Simulation summary

AMSET without the carriers' screening of phonons (r²SCAN's bands fitted to HSE06's, with spin-orbit coupling) predicts that Cu2SiSe3 (Cc, monoclinic) has an AMSET thermopower at n = 10¹⁹ cm⁻³ and T = 900 K of -242 μV K⁻¹, a 1/τ_POP (electrons, pure crystal, 900 K) of 41.4 per ps, a POP share of the total electron scattering rate at 900 K (pure crystal) of 80 % and an electrical conductivity σ calculated with AMSET for 10¹⁹ cm⁻³ electron doping at 900 K of 118 S/cm.

DFT (r2SCAN) gives Li2Mg3Si2 (R3m, rhombohedral) a magnetic moment of 0.00 μB per atom.